First-principles data

Task: estimate the r2SCAN+rVV10 result for KMgBiI6 in P312 (+1% biaxial strain in the (0001) plane) (remark: doubtful).
Answer: hole mass (harmonic mean over directions) 1.895 m_e

Q: What does PBEsol give for Ba<sub>2</sub>Y<sub>2</sub>S<sub>5</sub> in Ima2, #46?
A: The hole mass (harmonic mean over directions) is 0.520 m_e.